Simulation summary

ZnZr4N3(10-10) [P6_3/mmc, hexagonal]; r²SCAN; vacuum work function 2.88 eV
BaCa2Cl6 [P-31m, trigonal]; HSE06; calculated direct band gap 7.01 eV
Nb2CoAl3 [P6_3/mmc, hexagonal]; r²SCAN; density 6.10 g/cm³; energy above the convex hull of competing phases -25 meV/atom; cohesive energy Ec 5.20 eV atom⁻¹; DOS at the Fermi level 0.63 per eV per atom
YPt8 [I4/mmm, tetragonal]; r²SCAN; formation energy -0.44 eV atom⁻¹
Ba2NiIrO6 [P-6m2, hexagonal]; r2SCAN+U; density 7.35 g/cm³; energy above the convex hull of competing phases 86 meV/atom
cubic BAs [F-43m]; r2SCAN for the defects, against the other code's G0W0 band edges; p-type pinning energy E_pin(p) − E_VBM(G₀W₀) -0.51 eV; depth of the n-type pinning level below the G₀W₀ quasiparticle CBM -0.42 eV
NaY2PS2 [P-3m1, trigonal], neutral point defect V_{S}; r²SCAN; M_tot(with vacancy) − M_tot(pristine) 1.01 μ_B
AgCuTa2O6(110) [C2/m, monoclinic], slab: large; the study of adsorption in HSE06+D4 (starting from r2SCAN's structures); energy of adsorption of CO from the D4-corrected HSE06 hybrid functional -0.45 eV
K3SrCaY3Mn4O16 [Pm, monoclinic]; r²SCAN (remark: the magnetic order is undecided); largest site-resolved magnetic moment 2.37 μ_B; magnetization 0.20 T; min(E_non-FM) − EFM -3 meV per magnetic atom
CdTe2 [Pa-3, cubic]; HSE06; calculated direct band gap 1.30 eV
Mg5Pt11Ge2 [P4/mmm, tetragonal]; r²SCAN; energy above the convex hull of competing phases 86 meV/atom
SrCo2GeN [Cmcm]; r²SCAN; calculated VBM–CBM gap 0.00 eV
ordered Hg0.75Cd0.25Se [Pmn2_1, orthorhombic]; HSE06; calculated VBM–CBM gap 0.29 eV
La2PtC [Cmcm, orthorhombic]; r²SCAN; volume 23.1 Å^3/atom
Zr2Si3 [Pmmn]; PBEsol; volume 16.8 Å^3/atom
1:2 ordered perovskite barium zinc tantalate; HSE06; calculated direct band gap 5.21 eV; bandgap calculated with spin–orbit coupling (SOC) 4.96 eV; density 7.93 g/cm³; energy above the convex hull of competing phases -32 meV/atom [experimental value: density = 7.92 g/cm³ (1:2 ordered hexagonal perovskite, theoretical density from lattice parameters)]